DFT results

Calculations on the aqueous cleavage of the Si-O bond of Si(OH)3-OB(OH)3⁻ (a cluster model of borosilicate glass) by water (helped by NH3) (3 added explicit waters, c(etchant) = 1 mol/L, along the associative path) with ωB97M-V/C-PCM//B3LYP-D4 (remark: this method missed its lab check) yield a Gibbs energy barrier at 25 °C (largest rise from the reactants or any minimum reached first) of 68.1 kJ/mol and a log10 of the Eyring rate per bond in s⁻¹ (25 °C, 1 mol/L of etchant) of 0.9.
Calculations on an O atom (neighbours Ga at 1.78 Å (which has 4 O), Ga at 1.97 Å (6 O), Ga at 2.00 Å (6 O)) in non-crystalline Ga₂O₃ (pristine structure from quench run 8, 1 eV line broadening, absolute energy scale set by the measured peak of ZnO) with LAK with a full core hole on r2SCAN geometries (remark: such values missed their lab check; a learned potential made the glass) yield an onset of the O K-edge absorption (where the cross-section reaches 0.25 Mb) of 531.94 eV, a centroid of the O K-edge absorption (over 528 to 548 eV) of 538.91 eV, a peak energy of the O K-edge absorption (1st of 3 peaks) of 535.1 eV, a peak energy of the O K-edge absorption (2nd of 3 peaks) of 539.4 eV and a peak energy of the O K-edge absorption (3rd of 3 peaks) of 546.8 eV.